Computed values

When Bi4Ge3O12 (I-43d) is measured, the C44 is 43.6 GPa (single crystal, 298 K). With vdW-DF3-opt2, we obtain for BGO (Bi<sub>4</sub>Ge<sub>3</sub>O<sub>12</sub>) an elastic stiffness c33 of 120 GPa, an elastic stiffness c44 of 40.9 GPa and an elastic stiffness c66 of 40.9 GPa.